Calculated properties

Q: What does r2SCAN+rVV10 give for PbSnS2 [Amm2] (+0.5% biaxial strain in the (001) plane)?
A: The d_max from S to its first coordination shell is 2.935 angstrom and the strain perpendicular to the (001) plane is -0.225 %.

Task: estimate the r2SCAN+SOC result for tetragonal LaFeSi [P4/nmm, #129] (ε_biax = +1.5% in the (100) plane).
Answer: density of states within about 0.2 eV of the Fermi energy 0.924 states/eV per atom, strain energy per atom 3.284 meV per atom and avg. in-plane stress (+ = tension) 1.630 GPa

Task: estimate the r²SCAN result for orthorhombic IrFeBi₂O₈ [Cmmm, #65].
Answer: magnetization M 0.46 μ_B/atom

Task: estimate the DD-RSH-CAM result for rhombohedral CsRb₂Ag₃As₂ [R3̄m, #166] (ε_biax = -1.5% in the (0001) plane).
Answer: calculated electronic band gap 2.17 eV